DFT results

indium zinc oxide (amorphous, 1 In per 1 Zn), O atom (bonded to 3 In and 1 Zn; 2.94 Å from the defect) at an O vacancy holding one H (charge +1; as H on metal; the missing O was bonded to 2 In and 2 Zn; nearest metals Zn at 1.9 Å, In at 2.1 Å, In at 2.2 Å, Zn at 2.3 Å and Zn at 3.0 Å) / LAK on r²SCAN geometries (remark: such values missed their lab check; a learned potential made the glass) / quadrupole coupling C_Q of ¹⁷O -3.39 MHz
indium gallium oxide (amorphous, 1 In per 2 Ga), O atom (bonded to 3 Ga; 3.68 Å from the defect) at interstitial H (charge -1; as a hydroxyl; nearest metals Ga at 2.4 Å, Ga at 2.5 Å, Ga at 2.5 Å, In at 2.9 Å and Ga at 3.2 Å) / LAK on r²SCAN geometries (remark: such values missed their lab check; a learned potential made the glass; metals trap two of the electrons, and in HSE06 such forms are almost never as stable as charge +1) / quadrupole coupling C_Q of ¹⁷O 4.85 MHz